Calculated properties

Within transition-state theory on rev-vdW-DF2//r2SCAN+rVV10, aniline adsorbed on amorphous SiO2 with 4.1 OH per nm² (1.45 nm² cell, gas at 10 Pa) (remark: not checked against measurements; one patch of a glass that a learned potential made; the slab has a lower form) is found to have a log10 of the equilibrium fractional coverage by the intact molecule, ignoring reactions (250 °C) of -4.1. Within transition-state theory on HSE06-D3(BJ)//r2SCAN+rVV10, MoCl5 adsorbed on OH- and NH-terminated β-Si3N4(0001) (6.0 OH/nm², 6.0 NH/nm²) (1.50 nm² cell, gas at 10 Pa) (remark: not checked against measurements; includes a surface proton's move; the slab has a lower form) is found to have a log10 of the equilibrium fractional coverage by the intact molecule, ignoring reactions (250 °C) of 0.0. Within transition-state theory on r2SCAN+rVV10, tetrakis(dimethylamido)hafnium adsorbed on a full inhibitor layer of C6H6 (bound by C6H6 → C6H6*; 2.5 per nm²) on bare Ru(0001) (1.57 nm² cell, gas at 10 Pa) (remark: not checked against measurements; with estimated vibrations) is found to have a log10 of the equilibrium fractional coverage by the intact molecule, ignoring reactions (250 °C) of -7.9.